Simulation summary

RPBE on r2SCAN geometries gives Li at an Ti site in a-TiB2 (mean over sites) (remark: not checked against measurements; a learned potential made the glass; other atoms move most in some hops; some hops end in hardly any well; sites were chosen for an easy hop of the host's atom) an Em into a neighbouring V_Ti of 0.56 eV and an activation energy of the vacancy hop relative to that of Ti itself (difference in barriers minus vacancy binding) of -1.11 eV.